| formula | system | method | remark | core-level Zr 3d5/2 binding-energy shift (relative to the substrate's own line) [eV] |
|---|---|---|---|---|
| clean monoclinic ZrO2(-111) slab | surface Zr atom (bonded to 6 O, and to S of the adsorbate; 1.1 Å below the adsorbate-free surface's top heavy atom) beside intact adsorbed EtSH, adsorbate coverage of 0.75 per nm² | HSE06 ΔSCF on r²SCAN+rVV10 geometries | its lab check passed, but had no case like this; less sure for a transition metal in a compound | 0.10 |